tetragonal Y5Au4Al (#123)
functional: GGA-PBEsol
softest optical mode frequency at q = 0 (negative if unstable): 34.25 1/cm

Sr2Ir2Sn (C2/c)
functional: GGA-PBEsol
softest optical mode frequency at q = 0 (negative if unstable): 65.97 1/cm

cubic Cs2NaTiCl6 (#225)
functional: PET-OMat-S (machine-learned potential)
softest optical mode frequency at q = 0 (negative if unstable): 44.08 1/cm

monoclinic La2Co2Ge2N (#12)
functional: GGA-PBEsol
softest optical mode frequency at q = 0 (negative if unstable): 101.3 1/cm

YGaGe (P3m1)
functional: GGA-PBEsol
softest optical mode frequency at q = 0 (negative if unstable): 123.2 1/cm

tetragonal V2CrCo (#123)
functional: PET-OMat-S (machine-learned potential)
softest optical mode frequency at q = 0 (negative if unstable): 157.9 1/cm

monoclinic RhSnTe (#14)
functional: PET-OMAD-S+D3(BJ) (machine-learned potential)
softest optical mode frequency at q = 0 (negative if unstable): 61.72 1/cm

hexagonal Sc3RhAl3Si2 (#189)
functional: GGA-PBEsol
softest optical mode frequency at q = 0 (negative if unstable): 164.1 1/cm

orthorhombic Cr5MnRh6 (#65)
functional: SevenNet-l3i5 (machine-learned potential)
remark: not the ground state
softest optical mode frequency at q = 0 (negative if unstable): 77.54 1/cm

rhombohedral MoGeO2 (#166)
functional: PET-MAD-S 1.6 (machine-learned potential)
softest optical mode frequency at q = 0 (negative if unstable): 94.26 1/cm

tetragonal Hf5RuRh4 (#123)
functional: GGA-PBEsol
softest optical mode frequency at q = 0 (negative if unstable): 43.75 1/cm

tetragonal Co2PtNiAl2 (#99)
functional: MACE-MPA-0 (machine-learned potential)
softest optical mode frequency at q = 0 (negative if unstable): 101.5 1/cm

ScAuZnIn (F-43m)
functional: GGA-PBEsol
softest optical mode frequency at q = 0 (negative if unstable): 100.0 1/cm

trigonal W2TiSiC4 (#156)
functional: GGA-PBEsol
softest optical mode frequency at q = 0 (negative if unstable): 62.85 1/cm

orthorhombic BaMnN3 (#63)
functional: MACE-MPA-0 (machine-learned potential)
softest optical mode frequency at q = 0 (negative if unstable): 66.33 1/cm

trigonal Pt2NiCu9 (#164)
functional: SevenNet-0 (machine-learned potential)
softest optical mode frequency at q = 0 (negative if unstable): 66.71 1/cm